LaCl$_{3}$(10$\bar{1}$0), reaction La* + 3 Cl* + H(Me2amd)(g) → La vacancy + LaCl2(Me2amd)(g) + HCl(g) (Me2amd = N,N'-dimethylacetamidinate) at a top La atom (originally bonded to 8 Cl), 1.96 nm² cell
functional: rev-vdW-DF2//r²SCAN+rVV10
remark: r2SCAN+rVV10 missed its lab check on which materials etch
net reaction energy per atom removed: 4.63 eV